Ta4CuGaC2 (P-6m2) by DFT-r2SCAN -> quadrupole coupling size (Ga) 56.7 MHz, highest NQR line (Ga) 28.4 MHz, field gradient Vzz (C) 0.07 ×10²¹ V/m², field gradient's asymmetry (C) 0.00
V2Rh3Ir3 (P-6m2, No. 187) by DFT-r2SCAN -> states at the Fermi level 0.44 per eV per atom
Ta2V2AuC3 (P63/mmc, No. 194) by DFT-r2SCAN -> mean Bader basin volume (Ta) 10.5 Å³, mean Bader basin volume (V) 9.3 Å³, mean Bader basin volume (Au) 22.1 Å³, mean Bader basin volume (C) 11.2 Å³
C15H18O4S (P-1, No. 2) by r²SCAN+rVV10 shifted to the HSE06 gap -> refractive index at 589 nm (nearly perpendicular to the ac plane) 1.65, refractive index at 589 nm (at 8° from c) 1.76, refractive index at 589 nm (at 9° from a) 1.80
Co2Ni5Cu2 (C2/m) by DFT-r2SCAN -> volume 10.8 Å³/atom
LaCo12B6 (R-3m, No. 166) by DFT-r2SCAN -> field gradient Vzz (La) 3.16 ×10²¹ V/m², field gradient's asymmetry (La) 0.00, quadrupole coupling size (La) 15.8 MHz, highest NQR line (La) 3.38 MHz, field gradient Vzz (B) 0.66 ×10²¹ V/m², field gradient's asymmetry (B) 0.61
Tl2Cu2PuS4 (C2/m, No. 12) by DFT-r2SCAN -> nearest neighbours (Cu–S) 2.31 Å, nearest neighbours (Pu–S) 2.70 Å, nearest neighbours (Tl–S) 3.20 Å
Er4Ir7Ge6 (Im-3m, No. 229) by DFT-r2SCAN -> bulk modulus 179 GPa